DFT results

With PET-OMat-S+D3(BJ) (machine-learned potential), we obtain for monoclinic Pt1 S1 Se3 Zr1 [Cm] a modulus of rigidity (Hill average) of 24.05 GPa, an E$_{Hill}$ of 60.81 GPa and a ν$_H$ of 0.264.